First-principles data

compound; symmetry; theory; remark; E_f [eV atom⁻¹]
Sc2H3Br3; R32; r2SCAN+D3(BJ); doubtful: it includes the strain energy of another functional's geometry; -1.25
Ga5MgP4; R3m; SevenNet-0 (machine-learned potential); -; -0.26
Cd4ZnO5; I4/m; DFT-PBE; -; -1.05
VCu2Ba2O5; Cmmm; PBE+U; -; -1.99